When a surface Cu atom (bonded to 8 Cu, and to Cl of the adsorbate; 0.1 Å above the adsorbate-free surface's top heavy atom; one of 5 alike) beside reacted SiH2Cl2 (split into ClH2Si (on Cu) and Cl (on Cu)) on clean Cu(100) surface (at a coverage of 0.99/nm²) is calculated with r²SCAN+rVV10 (remark: other products may be lower), the min. Cu-Cu bond distance is 2.47 Å, the Cu-Cu bond length (max) is 2.59 Å and the surface–adsorbate Cu–Cl bond length is 2.56 Å.